{"formula": "WC-type ruthenium monoboride", "case": "Li_Ru center, 1 in 18", "xc": "HSE", "density of states within about 0.4 eV of the Fermi energy [states/eV per atom]": 0.198}
{"formula": "MnAu4Al2", "sg": "I4/mmm", "case": "Mg_Mn center, 1 in 4", "xc": "WC", "density of states within about 0.4 eV of the Fermi energy [states/eV per atom]": 0.383, "spin polarization P close to the Fermi level [%]": -6.19, "net μ_spin per cell [Bohr magnetons]": 3.825, "maximum local spin moment [Bohr magnetons]": 3.644}
{"formula": "Y7TaIr6Au2", "sg": "Imm2", "case": "far pair", "xc": "GGA-PBEsol", "density of states within about 0.4 eV of the Fermi energy [states/eV per atom]": 0.607, "pair association energy (negative favors association) [eV]": -0.381}
{"formula": "Pd2B", "sg": "Pnnm", "case": "Cd substituting for Pd, 1 in 16", "xc": "DFT-LDA", "density of states within about 0.4 eV of the Fermi energy [states/eV per atom]": 0.252}
{"formula": "WMoS2Te2", "sg": "P21/m", "case": "Bi substituting for Mo, 1 in 4", "xc": "HSE06+D3(BJ)", "density of states within about 0.4 eV of the Fermi energy [states/eV per atom]": 0.216}
{"formula": "Ru7Ge2Si5", "sg": "P4/mmm", "xc": "WC", "density of states within about 0.4 eV of the Fermi energy [states/eV per atom]": 0.182}
{"formula": "Nb4CoAs", "sg": "P4/mcc", "xc": "vdW-DF-cx", "density of states within about 0.4 eV of the Fermi energy [states/eV per atom]": 0.846}
{"formula": "Sr3MgAg8", "sg": "Cm", "xc": "HSE", "density of states within about 0.4 eV of the Fermi energy [states/eV per atom]": 0.432}
{"formula": "CaCo6As4", "sg": "P-6m2", "case": "Pd substituting for Co (11-fold site), 1 in 18", "xc": "r2SCAN+rVV10", "density of states within about 0.4 eV of the Fermi energy [states/eV per atom]": 0.652}
{"formula": "Ca3Sc3ZnS8", "sg": "R-3m", "xc": "GGA-PBEsol", "density of states within about 0.4 eV of the Fermi energy [states/eV per atom]": 0.236}
{"formula": "TiNi6Ga", "sg": "P4/mmm", "xc": "GGA-PBEsol", "density of states within about 0.4 eV of the Fermi energy [states/eV per atom]": 0.812}
{"formula": "Ti3CrN4", "sg": "R-3m", "case": "neutral V_Ti center (site 2 of 2), 32-atom cell", "xc": "HSE", "density of states within about 0.4 eV of the Fermi energy [states/eV per atom]": 0.210, "spin polarization P close to the Fermi level [%]": -21.04, "net μ_spin per cell [Bohr magnetons]": 9.666, "maximum local spin moment [Bohr magnetons]": 2.443}
{"formula": "Ag2CuAl2", "sg": "R-3m", "xc": "SOGGA", "density of states within about 0.4 eV of the Fermi energy [states/eV per atom]": 0.311}
{"formula": "VMo", "sg": "Pmmn", "xc": "r2SCAN-L", "density of states within about 0.4 eV of the Fermi energy [states/eV per atom]": 0.878}
{"formula": "TaRuB", "sg": "Pmma", "case": "neutral V_Ru center (3-fold site), 36-atom cell", "xc": "HSE", "density of states within about 0.4 eV of the Fermi energy [states/eV per atom]": 0.332}
{"formula": "Ir7Rh3", "sg": "P-1", "case": "Pt substituting for Rh (next to 12 Ir), 1 in 9", "xc": "HSE", "density of states within about 0.4 eV of the Fermi energy [states/eV per atom]": 0.784}